DFT results

At the r2SCAN level, Cl trapped at a vacancy of Pt in Al2Pt (space group Fm-3m) (remark: not checked against measurements; a lower, broken-up form of the interstitial isn't counted) shows a log₁₀ cv for 50% Cl trapping at 100 °C (cv in vacancies per host atom) of -55.8, a log₁₀ cv for 50% Cl trapping at 400 °C (cv in vacancies per host atom) of -30.6 and a log₁₀ cv for 50% Cl trapping at 800 °C (cv in vacancies per host atom) of -19.0.